Simulation summary

Mn2FeCoNi2 (space group P3m1)
functional: LDA+SOC
net magnetic moment μ: 1.94 μB per atom

Fe2Pd3Ni3 (space group Pm), (001) biaxial strain, ε = -0.75%
functional: AM05
net magnetic moment μ: 1.04 μB per atom